Computed values

Σ9 (221)[11̄0] symmetric tilt grain boundary in fcc Ag, loaded along the interface normal at 0 K with lateral lattice parameters held, 80-site bicrystal, 5.8 Å narrowest in-plane repeat, 14 Å between GBs, 450 eV cutoff, strain with respect to the clean bicrystal's length / DFT-r2SCAN / length of the most elongated Ag–Ag bond at 0% strain 2.83 Å / maximum void radius (center to nearest nucleus) at 0% strain 2.2 Å